[r²SCAN] MoCo2Rh [#38]: heat of formation = 0.0 eV/atom
[r2SCAN+rVV10 shifted to the HSE06 gap] C14H20CuN10O8 [#2]: direct absorption edge (α = 1 μm⁻¹) = 4.78 eV, calculated excess of the optical onset over the energy gap = 0.60 eV, direct absorption edge (α = 10 μm⁻¹) = 6.80 eV, direct absorption coefficient at 589 nm = 0.00 per μm, ideal solar cell efficiency η (thickness L = 0.5 μm, direct absorption) = 0.0 %
[r2SCAN shifted to the HSE06 gap] MgGe(SO4)3 [#161]: direct absorption edge (α = 1 μm⁻¹) = 5.48 eV, calculated excess of the optical onset over the energy gap = 0.62 eV, direct absorption edge (α = 10 μm⁻¹) = 7.20 eV, direct absorption coefficient at 589 nm = 0.00 per μm, ideal solar cell efficiency η (thickness L = 0.5 μm, direct absorption) = 0.0 %
[HSE06] Pb2CdUO6 [#14]: calculated energy gap = 3.2 eV
[r2SCAN+U] orthorhombic La-4310 [#64]: interband ε2 at 3 eV = 1.1, interband ε2 at 5 eV = 1.4
[r²SCAN] CaCu2In5 [#71]: incompressibility = 61 GPa
[r2SCAN+rVV10] Rb4AgAuP2 [C2/m]: electron DOS mass mde = 0.42 m_e, 300 K effective density of conduction-band states NC = 6.8e+18 per cm³, energy difference between the first and second conduction bands = 0.54 eV, mh = 2.6 m_e, effective hole mass for density of states calculations = 2.3 m_e, VB effective density of states at 300 K = 8.7e+19 per cm³
[r²SCAN] TlBeMnS3 [Cmcm]: magnetic moment = 0.0 Bohr magnetons per atom